First-principles data

- transition state of the gas-phase ligand exchange Zr(N(CH3)2)4 + SiH2Cl2 → Zr(N(CH3)2)3Cl + SiH2ClN(CH3)2, step 2 of the 2-step singlet mechanism: ωB97X-D3(BJ) Zr-N internuclear distance for the bond broken in going from reactants to products 2.29 Å, Zr-N MBO (bond broken on reaction) 0.42, Si-Cl internuclear distance for the bond broken in going from reactants to products 2.36 Å, Si-Cl MBO (bond broken on reaction) 0.60, Zr-Cl bond distance (bond that forms during the reaction) 2.65 Å, Zr-Cl Mayer bond order (bond formed by the reaction) 0.51